With HSE06, we obtain for NaSr2AcS4 (#10) a calculated energy gap of 2.79 eV. With r2SCAN+U, we obtain for BaZnCoF6 (C2/c) a number of electrons in occupied 2p states per F atom of 5.8 and a barycentre of the filled part of the F 2p band referenced to the valence band edge Ev of -3.83 eV. With r2SCAN, we obtain for Ba3Rh2Ga4 (#12) a reflectivity at 450 nm of 49 %, a reflectivity at 550 nm of 49 %, a reflectivity at 633 nm of 49 % and a reflectivity at 650 nm of 49 %. Calculations on Cs2PdH6 (#225) with r2SCAN yield a zz component of the Cs electric-field-gradient tensor in its principal axis system of 0.00 ×10²¹ V/m², a zz component of the Pd electric-field-gradient tensor in its principal axis system of 0.00 ×10²¹ V/m², a zz component of the H electric-field-gradient tensor in its principal axis system of 1.09 ×10²¹ V/m², a ηQ(H) of 0.00, a magnitude of the H quadrupole coupling constant of 0.076 MHz and a highest ν_NQR(H) of 0.057 MHz. Calculations on Ni5InSe (#123) with r2SCAN yield an average Bader volume of Ni of 12.0 Å³, an average Bader volume of In of 14.3 Å³ and an average Bader volume of Se of 16.2 Å³. Calculations on SrCa7Mn6Cr2O23 (#1) with r2SCAN+U yield an average net Bader charge per Sr atom of 1.60 e, an average net Bader charge per Ca atom of 1.60 e, an average net Bader charge per Mn atom of 1.94 e, an average net Bader charge per Cr atom of 2.00 e and an average net Bader charge per O atom of -1.24 e. With r2SCAN, we obtain for the Mössbauer hyperfine parameters of 193Ir in Ir3InB2 (#51) a mean isomer shift δ with respect to metallic iridium of -0.84 mm/s. With r2SCAN, we obtain for CaY3Pt4 (Pm) a mean imaginary part of the interband dielectric function from 800 to 2500 nm of 29. Calculations on Mn3Ti(PO4)4 (#6) with HSE06 yield a size of the largest magnetic moment inside any manganese atomic sphere of 4.08 μ_B. With r2SCAN, we obtain for Eu2O2Te (#139) a Eu atomic magnetic moment μ(Eu) of 6.12 μ_B, an O atomic magnetic moment μ(O) of -0.11 μ_B and a Te atomic magnetic moment μ(Te) of -0.26 μ_B. Calculations on ZrAuIn2 (#123) with r2SCAN yield a ΔHf of -0.45 eV per atom. With r2SCAN+rVV10, we obtain for C7H5BrN2 (#14) a pressure derivative of the band gap of -119 meV/GPa, a calculated dE_g/d ln V of 1.34 eV, a calculated direct band gap deformation potential ∂Eg,dir/∂ln V of 1.29 eV and an incompressibility K of 11.3 GPa. With r2SCAN, we obtain for Ni2SiP (#14) a number of electrons in occupied 3d states per Ni atom of 8.8, a nickel 3d band centre (filled states only, Fermi level at zero) of -3.04 eV, a number of electrons in occupied 3p states per Si atom of 2.9, a silicon 3p band centre (filled states only, Fermi level at zero) of -4.63 eV, a number of electrons in occupied 3p states per P atom of 3.7 and a phosphorus 3p band centre (filled states only, Fermi level at zero) of -5.20 eV. With r2SCAN+rVV10, we obtain for C16H12Cl2CoN8 (P-1) a net magnetization of 0.08 Bohr magnetons per atom. With r2SCAN, we obtain for NiCu6 (#166) a nickel 3d density of states at the Fermi energy per eV per nickel atom of 0.73 and a copper 3d density of states at the Fermi energy per eV per copper atom of 0.11. Calculations on Cu3RhO6 (R3) with r2SCAN yield a calculated min. direct gap of 0.32 eV. With r2SCAN, we obtain for Ca2GeO4 (P21/c) a pressure derivative of the band gap of 72.5 meV/GPa, a calculated dE_g/d ln V of -7.17 eV, a calculated direct band gap deformation potential ∂Eg,dir/∂ln V of -7.22 eV and an incompressibility K of 98.9 GPa. Calculations on VNi3Zn2 (#123) with r2SCAN yield a number of electrons in occupied 3d states per V atom of 4.0, a vanadium 3d band centre (filled states only, Fermi level at zero) of -2.02 eV, a number of electrons in occupied 3d states per Ni atom of 9.0, a nickel 3d band centre (filled states only, Fermi level at zero) of -2.07 eV, a number of electrons in occupied 3d states per Zn atom of 10 and a zinc 3d band centre (filled states only, Fermi level at zero) of -7.54 eV. Calculations on Sr2Pt3 (Immm) with r2SCAN yield an average net Bader charge per Sr atom of 1.38 e and an average net Bader charge per Pt atom of -0.92 e. Calculations on Nb2Fe3Ga (#194) with r2SCAN yield a bulk resistivity times mean free path along the axis where the product is largest of 19.8 ×10⁻¹⁶ Ω m². Calculations on VPt6Sn (#123) with r2SCAN yield an unsigned on-site spin magnetic moment (V, w/ SOC) of 1.49 μ_B. Calculations on SrRhAgAs (P4/nmm) with r2SCAN yield a strontium 4d density of states at the Fermi energy per eV per strontium atom of 0.34, a rhodium 4d density of states at the Fermi energy per eV per rhodium atom of 0.35, a silver 4d density of states at the Fermi energy per eV per silver atom of 0.025, an arsenic 4s density of states at the Fermi energy per eV per arsenic atom of 0.014 and an arsenic 4p density of states at the Fermi energy per eV per arsenic atom of 0.26. Calculations on Fr2NaAcF6 (#225) with r2SCAN yield an electron effective mass mn* (density of states) of 0.40 m_e, an effective density of states at the conduction band edge at 300 K of 6.3e+18 per cm³, an energy separation between the two lowest conduction bands of 1.66 eV, a hole mass of 13 m_e, a density of states effective mass of holes of 34 m_e and a Nv at 300 K of 5e+21 per cm³. Calculations on Ru2HfSi (#63) with r2SCAN yield a mean imaginary part of the interband dielectric function from 800 to 2500 nm of 20. Calculations on Na4Y3BiS8 (#166) with r2SCAN shifted to the HSE06 gap yield a long-wavelength index of refraction of 2.35, a high-frequency dielectric constant of 5.51, a refractive index at 589 nm of 2.48, a double refraction at long wavelengths of 0.144, a Δn(589 nm) of 0.183 and a V-number of 13. Calculations on C14H11Br2N (#4) with r2SCAN+rVV10 yield an energy offset between the first and second valence bands of 0.00 eV. With r2SCAN, we obtain for Y4CoSn8 (#25) a number of electrons in occupied 4d states per Y atom of 2.2, an yttrium 4d band centre (filled states only, Fermi level at zero) of -2.14 eV, a number of electrons in occupied 3d states per Co atom of 8.1, a cobalt 3d band centre (filled states only, Fermi level at zero) of -1.65 eV, a number of electrons in occupied 5s states per Sn atom of 1.4 and a tin 5s band centre (filled states only, Fermi level at zero) of -7.37 eV. With r2SCAN+rVV10, we obtain for Sc4GeBr6 (Pbam) a zz component of the Ge electric-field-gradient tensor in its principal axis system of -1.88 ×10²¹ V/m², a ηQ(Ge) of 0.40, a magnitude of the Ge quadrupole coupling constant of 8.90 MHz and a highest ν_NQR(Ge) of 1.46 MHz. With r2SCAN, we obtain for Cs2CeW3O12 (#166) a number of electrons in occupied 5p states per Cs atom of 6.0, a barycentre of the filled part of the Cs 5p band referenced to the valence band edge Ev of -6.64 eV, a number of electrons in occupied 5d states per Ce atom of 1.4, a barycentre of the filled part of the Ce 5d band referenced to the valence band edge Ev of -2.76 eV, a number of electrons in occupied 4f states per Ce atom of 0.9 and a barycentre of the filled part of the Ce 4f band referenced to the valence band edge Ev of -1.27 eV. With r2SCAN, we obtain for Ca2Zn3GaGe4 (#115) an average Bader volume of Ca of 14.8 Å³, an average Bader volume of Zn of 16.7 Å³, an average Bader volume of Ga of 18.7 Å³ and an average Bader volume of Ge of 24.5 Å³. Calculations on PdAu3Zn8 (#1) with r2SCAN yield a zz component of the Pd electric-field-gradient tensor in its principal axis system of -5.97 ×10²¹ V/m², a ηQ(Pd) of 0.27, a magnitude of the Pd quadrupole coupling constant of 95.3 MHz and a highest ν_NQR(Pd) of 28.2 MHz. Calculations on LiCoC4O4 (P-43m) with r2SCAN yield an electron effective mass mn* (density of states) of 15 m_e, an effective density of states at the conduction band edge at 300 K of 1.4e+21 per cm³, an energy separation between the two lowest conduction bands of 0.00 eV, a hole mass of 14 m_e, a density of states effective mass of holes of 44 m_e and a Nv at 300 K of 7.2e+21 per cm³.